According to r2SCAN+rVV10, Cu₂ZnSiTeSe₃(001) (Cm) (remark: may be polar) has a surface energy of 1.03 J/m2.
At the r2SCAN level, Mg₃Hf₂In₃ (Pmmm) shows a bulk modulus of 78 GPa.
According to r2SCAN+rVV10, Rb3OCl (Pnma) has a volume of 28.5 Å³/atom.
At the r2SCAN+U level, La₄MgMo₂O₁₂ (P-1) shows a calculated least direct gap of 1.54 eV.